otherwise clean Ge(001) surface in its 2×1 reconstruction under −1.5% in-plane strain, reaction SiH2Cl* → SiH2* + Cl* (decomposition of an adsorbed fragment; the group's Cl moves to a surface Ge atom that is three or more bonds from its site, and its Si atom bonds to a surface Ge atom that is two bonds from its site) at the two atoms of one dimer (Ge-SiH2Cl and Ge-Cl), 2.48 nm² cell by r2SCAN+rVV10 (remark: the reference surface relaxed to a lower form) -> R(Cl-Ge) in the transition-state geometry, new bond 2.32 Å, R(Si-Ge) in the transition-state geometry, new bond 3.60 Å, transition-state interatomic distance of the Si–Cl bond broken in the reaction 2.92 Å, lower bound on the size of the imaginary frequency along the reaction coordinate at the TS 161 cm⁻¹